We ran r²SCAN on regular Zn-O bond near the a-SiO2/a-InGaZnO4 interface (0.6 Å into the amorphous SiO2 from interface 1, total charge 0, reaction: among the atoms of Zn-O + NH3, a step that breaks In-O, In-O, Zn-O, Zn-O, Zn-O, Si-N and N-H and forms In-O, Zn-N, Zn-O, Zn-N and O-H) (remark: one path at one site in one model; a more direct path may be much lower; may include a change elsewhere in the stack; not checked against measurements) and found that its saddle-point energy relative to the neutral site and NH3 at infinite separation is 3.41 eV.